| formula | symmetry | system | method | remark | result |
|---|---|---|---|---|---|
| B2 NiAl | Pm-3m | - | r²SCAN | not checked against measurements | ballistic conductance per area (across the (001) plane) 0.984 ×10¹⁵ S/m²; ballistic conductance per area (across the (110) plane) 1.03 ×10¹⁵ S/m²; ballistic conductance per area (across the (111) plane) 1.08 ×10¹⁵ S/m²; ballistic conductance per area (mean over all planes) 1.03 ×10¹⁵ S/m² |
| single gas-phase pair of neutral C and Sn atoms | - | lowest state found, a positive value means Sn is the positive end of the dipole | scalar-relativistic r²SCAN | - | dipole moment (1 Å apart) 1.01 D; dipole moment (1.1 Å apart) 1.45 D; dipole moment (1.2 Å apart) 1.77 D; dipole moment (1.3 Å apart) 2.02 D; dipole moment (1.4 Å apart) 2.23 D; dipole moment (1.5 Å apart) 2.44 D |
| polar orthorhombic (Pca21) ZrO2 with Ti on 6.25% of the cation sites | - | clamped to the polar phase's (001) plane at -2% biaxial strain, in its own lowest orientation, one quasi-random Zr30Ti2O64 cell | GGA-PBEsol | not checked against measurements | shortest edge of the pseudocubic cell 4.929 Å; middle edge of the pseudocubic cell 5.144 Å; longest edge of the pseudocubic cell 5.265 Å |
| amorphous In-Ga-Zn oxide (In:Ga:Zn = 1:1:2) | - | Ga atom (bonded to 5 O at 1.90 to 2.04 Å), defect-free, quenched sample 4 | r²SCAN | such values missed their lab check; a learned potential made the glass | quadrupole coupling C_Q of ⁷¹Ga -11.5 MHz; field-gradient asymmetry η 0.65 |
| tetragonal TaAl3 | I4/mmm | brittle cleavage parallel to the (110) crystallographic plane, D022 structure, cut between atomic planes 1.36 Å apart, with Al outermost on one side and Ta and Al on the other | PBEsol on rescaled r²SCAN geometries | not checked against measurements | relaxed work of separation (both faces together, in the 1×1 cell) 3.51 J/m²; rigid work of separation (both faces together, unrelaxed) 4.59 J/m²; peak traction (in rigid separation, estimated at r2SCAN's peak opening) 30.8 GPa |
| Ta(110) with 3.3 Br per nm² on its terrace | - | etch step *TaBr3 + *Br → TaBr4(g) (the Ta is an adatom, and takes Br from the terrace), 1.23 nm² cell | r²SCAN+rVV10 | not checked against measurements; its electronic state is in doubt; the open-shell product is less sure | desorption energy of the gaseous product 5.19 eV |
| water attack on a Si(CH2SiH3)2F-CH2SiH3 cluster representing SiC or SiCO with Si–C bond rupture in aqueous medium | - | associative pathway in pure water, 3 extra explicit H2O | PBE0-D3(BJ)/SMD//B3LYP-D4 | this method missed its lab check | Gibbs energy barrier at 25 °C (largest rise from the reactants or any minimum reached first) 177.3 kJ/mol; log10 of the Eyring rate per bond in s⁻¹ (25 °C, in pure water) -18.3 |
| wurtzite AlN(0001) capacitor with short-circuited Nb(110) electrodes | - | 8 cation layers, mismatch taken up by straining the bcc Nb, abrupt interfaces, no domain walls | TASK on r²SCAN+rVV10 geometries | the same calculation in HSE06 missed its lab check | electron barrier (interface that the polarization points away from) 2.88 eV; electron barrier (interface that the polarization points toward) 3.51 eV; hole barrier (interface that the polarization points away from) 3.15 eV; hole barrier (interface that the polarization points toward) 2.51 eV |
| bixbyite In2O3 | Ia-3 | vacancy on In's site, S6-symmetric In site, charge -3, no free-carrier scattering | r²SCAN + T-matrix and Boltzmann transport | this method missed its lab check on dopants that give free carriers; the defect's scattering is probably a little low; a lower structure may have been missed; this charge state may not be the stable one | threshold defect concentration (lowering the lattice thermal conductivity at 300 K by 10%) 1.9e+19 cm⁻³; threshold defect concentration (lowering the lattice thermal conductivity at 300 K by 50%) 2.9e+20 cm⁻³ |
| hydroxylated bixbyite Y2O3(111), with 3.1 bridging OH per nm² | - | reaction O-H* + MoO2Cl2 → O-MoO2Cl* + HCl (first ligand exchange), 1.94 nm² cell | transition-state theory on r²SCAN+rVV10 | this method missed its lab check on barriers; a higher saddle may lie on the way; a lower path may exist | log10 of the rate constant of crossing the barrier in s⁻¹ (from the adsorbed state, 100 °C) -11.4; log10 of the rate constant of crossing the barrier in s⁻¹ (from the adsorbed state, 200 °C) -6.2; log10 of the rate constant of crossing the barrier in s⁻¹ (from the adsorbed state, 300 °C) -2.8; log10 of the rate constant of crossing the barrier in s⁻¹ (from the adsorbed state, 400 °C) -0.4 |
| oxygen vacancy in amorphous In–Zn–O (In:Zn = 1:2) | - | site-averaged | r²SCAN | a learned potential made the glass; not checked against measurements; the RPA puts such levels lower in energy; leaves out sites that trap nothing, so probably too deep for the whole film; some of its traps are shallow in r2SCAN, and may ionise in a larger cell | transition level below conduction band (+2/0) -0.46 eV; transition level below conduction band (+2/0, after any downhill hop at each charge) -0.68 eV; transition level below conduction band (+2/0, with both charges kept at one site) -0.30 eV |
| Mo(110) (clean surface) | - | Mo atom (in ClMoO2; bonded to 2 O and Cl, and to 3 Mo of the surface) of reacted MoO2Cl2 (split into ClMo (on Mo), 2 × O (on Mo) and Cl (on Mo)), θ = 0.89 nm⁻² | r²SCAN ΔSCF on r²SCAN+rVV10 geometries | its lab check passed, but had no case like this; other products may be lower; less sure for a transition metal in a compound | core-level Mo 3d5/2 binding energy (from the Fermi level, calibrated to one measured line) 227.79 eV; core-level Mo 3d5/2 binding-energy shift (relative to the substrate's own line) -0.10 eV; initial-state part of the Mo 3d5/2 shift (relative to the substrate's own line) 0.11 eV; final-state (screening) part of the Mo 3d5/2 shift (relative to the substrate's own line) -0.21 eV |